First-principles data

## polar orthorhombic hafnium oxide (space group Pca2_1), Li diffusing interstitially, path: the lowest for long-range travel along one line, charge +1
DFT-r2SCAN results
remark: not checked against measurements
diffusion barrier at -1.5% volume change under isotropic (hydrostatic) strain: 1.157 eV
diffusion barrier at +1.5% volume change under isotropic (hydrostatic) strain: 1.155 eV
hopping barrier for (001) biaxial strain of -2%: 1.158 eV
hopping barrier for (001) biaxial strain of +2%: 1.173 eV
diffusion barrier under uniaxial [100] loading, strain -1%: 1.163 eV
diffusion barrier under uniaxial [100] loading, strain +1%: 1.152 eV

## bixbyite indium oxide, Cu diffusing interstitially, path: the lowest for long-range travel, charge +2
DFT-r2SCAN results
remark: a rival form or path lies close; the supercell may bias an open shell's anisotropy; not checked against measurements
diffusion barrier at -1.5% volume change under isotropic (hydrostatic) strain: 0.385 eV
diffusion barrier at +1.5% volume change under isotropic (hydrostatic) strain: 0.230 eV
Em at -2% biaxial (001) in-plane strain, most favourable orientation: 0.589 eV
Em at +2% biaxial (001) in-plane strain, most favourable orientation: 0.371 eV
activation energy for migration in the most favorable orientation, uniaxially stressed along [110] to -1% strain: 0.371 eV
activation energy for migration in the most favorable orientation, uniaxially stressed along [110] to +1% strain: 0.292 eV